| Formula | Space group | Case | Theory | Remark | Result |
|---|---|---|---|---|---|
| Cu3Al | Pmmn | free-standing 0.64 nm thick (010) film, with the a axis shorter than b, 5 atomic layers, both faces Al/Cu-terminated | RPBE on rescaled r²SCAN geometries | not checked against measurements | energy ΔE above the bulk crystal at T = 0 K with Al metal as the reservoir for atoms in excess of stoichiometry 0.290 eV per atom; excess energy normalised by nominal surface area (T = 0 K, extra atoms referred to aluminum metal) 1.18 J m⁻² |
| TaC (tantalum carbide) | #225 | free-standing 0.62 nm diameter [100] nanowire, modeled as a periodic Ta₆C₆ cell of 12 atoms | r2SCAN | not checked against measurements | excess energy with respect to bulk at 0 K 1.102 eV per atom; excess energy per unit nominal surface area at 0 K 2.45 J m⁻² |